Simulation summary

| formula | symmetry | case | method | remark | substitutional energy [eV] |
|---|---|---|---|---|---|
| In5PtZr | P4/mmm, no. 123 | Al_In (11-fold site), 1 in every 20 substituted | rMS-RPBEl | doubtful: it includes the strain energy of another functional's geometry | -0.3 |
| rock salt yttrium nitride | - | Sr_Y, 1 in every 27 substituted | r²SCAN+D3(BJ)+SOC | doubtful: it includes the strain energy of another functional's geometry | 3.8 |
| SZr2 | P-3m1, no. 164 | Se_S, 1 in every 9 substituted | HSE06 | - | 1.0 |
| BaPt4Si4 | I4/m, no. 87 | Sr_Ba, 1 in every 4 substituted | r²SCAN+SOC | doubtful: it includes the strain energy of another functional's geometry | 0.0 |
| As2CuGa3Se2 | P-4m2, no. 115 | S_As, 1 in every 8 substituted | AM05 | doubtful: it includes the strain energy of another functional's geometry | 0.3 |
| CaCo2PSi | I4mm, no. 107 | Fe_Co, 1 in every 10 substituted | PBEsol | - | 0.1 |
| Mo3Nb4Rh | Pmmm, no. 47 | W_Nb (next to 4 Mo and 4 Rh), 1 in every 16 substituted | PBEsol | - | 0.7 |
| lanthanum stannate | Fd-3m, no. 227 | Hf_Sn, 1 in every 8 substituted | r2SCAN | doubtful | -5.7 |
| C6Cr23 | Fm-3m, no. 225 | Ge_Cr (12-fold site), 1 in every 23 substituted | MACE-MPA-0 (machine-learned potential) | - | 0.2 |
| AsMnPdPt4 | P4/mmm, no. 123 | Cr_Mn, 1 in every 4 substituted | PBEsol | - | 0.5 |
| Pt9SbSn2 | P4/mmm, no. 123 | Al_Pt (site 2 of 4), 1 in every 18 substituted | PBEsol | - | -0.7 |
| CoK2S2 | Ibam, no. 72 | Sr_K, 1 in every 12 substituted | HSE06 | not the ground state | -0.7 |
| Sr3Ag2Zn2P4 | P-3m1 | Te substituting for P (3-fold site), 1 in 12 | r²SCAN+D3(BJ) | - | 0.6 |
| D019 Ti3In | P63/mmc | Cd substituting for Ti, 1 in 18 | r2SCAN | - | 0.5 |
| ditantalum silicide | I4/mcm, no. 140 | Pt_Ta, 1 in every 16 substituted | SevenNet-0 (machine-learned potential) | - | 0.3 |
| RbSTl | P3m1, no. 156 | Se_S, 1 in every 9 substituted | PET-OMat-S+D3(BJ) (machine-learned potential) | - | 0.1 |
| hexagonal gallium telluride | - | Zn_Te, 1 in every 16 substituted | r²SCAN+D3(BJ) | - | 2.7 |
| AgGaZn2 | P4/mmm, no. 123 | Co_Zn, 1 in every 16 substituted | r2SCAN | - | 0.2 |
| AgScSn | P63mc, no. 186 | In_Sn, 1 in every 12 substituted | PET-OMAD-S (machine-learned potential) | - | 0.5 |
| AlNb3V8 | P3m1, no. 156 | Ti_V (site 2 of 4), 1 in every 24 substituted | r2SCAN | - | 0.4 |
| Co3CuS8 | R-3 | Se substituting for S (next to 3 Co and 1 S), 1 in 16 | r²SCAN+SOC | doubtful: it includes the strain energy of another functional's geometry | 0.2 |
| Hf5Si3 | P63/mcm, no. 193 | Sb_Hf (15-fold site), 1 in every 20 substituted | PET-OMat-S (machine-learned potential) | - | 2.4 |
| Ag3SSe3V | R3m, no. 160 | Cl_S, 1 in every 4 substituted | r2SCAN | - | -0.1 |
| magnesium orthosilicate | Cmc21, no. 36 | Nb_Mg (4-fold site), 1 in every 12 substituted | r²SCAN+rVV10 | doubtful: it includes the strain energy of another functional's geometry | 5.5 |